Calculated properties

| crystal | system | method | remark | result |
|---|---|---|---|---|
| H-terminated Si(110) (except at the reaction site) | reaction BH2* + H* → BH* + H2(g) (elimination from an adsorbed fragment; the group's H leaves with the other site's H, and its B atom bonds to that site) at two bonded surface atoms (Si-BH2 and Si-H), 1.25 nm² cell | transition-state theory on HSE06-D3(BJ)//r²SCAN+rVV10 with a CCSD(T) cluster correction | not checked against measurements; an unconfirmed saddle | log10 of the barrier-crossing rate constant (k in s⁻¹) at 400 °C -1.7; log10 of the barrier-crossing rate constant (k in s⁻¹) at 600 °C 2.0; log10 of the barrier-crossing rate constant (k in s⁻¹) at 800 °C 4.4; log10 of the barrier-crossing rate constant (k in s⁻¹) at 1000 °C 6.0 |
| hydroxylated α-cristobalite SiO2(101) with 4.9 single silanols per nm² | reaction O-Hf(MeCp)2(OMe)* + H2S → O-Hf(MeCp)2(SH)* + MeOH (co-reactant's ligand exchange; following O-H* + Hf(MeCp)2Me(OMe) → O-Hf(MeCp)2(OMe)* + CH4; the grafted Hf is bonded to one O of the surface), 1.63 nm² cell | transition-state theory on rev-vdW-DF2//r²SCAN+rVV10 | r2SCAN+rVV10 missed its lab check on barriers; a higher saddle may lie on the way | log k (base 10, s⁻¹) referenced to the adsorbed state, T = 300 °C 3.3; log k (base 10, s⁻¹) referenced to the adsorbed state, T = 400 °C 4.6 |
| otherwise unpassivated Si(001)-(2×1) with Ge in the topmost layer | reaction Cl* + H* → HCl(g) (recombinative desorption) at neighbouring atoms of two dimers in one row (Ge-Cl and Ge-H), 2.36 nm² cell | transition-state theory on RPBE//r²SCAN+rVV10 | r2SCAN+rVV10 missed its lab check on barriers; the products lie above the transition state | log10(k/s⁻¹) at 400 °C 4.7; log10(k/s⁻¹) at 600 °C 6.6; log10(k/s⁻¹) at 800 °C 7.8; log10(k/s⁻¹) at 1000 °C 8.6 |